DFT results

We ran DFT (PBEsol) on cubic perovskite strontium stannate (remark: doubtful) and found that its hole mass (harmonic mean over directions) is 0.985 m_e.
When a two-dimensional structure of SnSSe is calculated with DFT-LDA, the calculated smallest direct gap is 1.227 eV.
We ran EAM (force field) on FeCo2Ni4Au (No. 25) (biaxial ε∥ = +2%, (100) plane) and found that its energy relative to the unstrained cell is 3.821 meV/atom and its mean in-plane stress, positive in tension is 2.418 GPa.
We ran DFT (PBEsol) on cubic cesium lead tribromide (biaxial ε∥ = +1.5%, (111) plane) (remark: without LO-TO splitting) and found that its highest zone-center phonon frequency is 99 cm⁻¹.
When SnGe7Te8 (No. 8) is calculated with rVV10, the mean electron effective mass is 0.26 electron masses.
When silicon dioxide (No. 180) ((0001) biaxial strain, ε∥ = +2.4%, ε⊥ = 0) is calculated with DFT (PBEsol), the mean in-plane stress, positive in tension is 6.447 GPa.
We ran DFT (PBE) on YScGaN3 (No. 12) and found that its hole mass (harmonic mean over directions) is 0.429 m_e.
When AlBN2 (No. 156) ((0001) biaxial strain, ε∥ = +2%, ε⊥ = 0) is calculated with DFT (PBE) (remark: doubtful), the mean electron effective mass is 0.47 electron masses.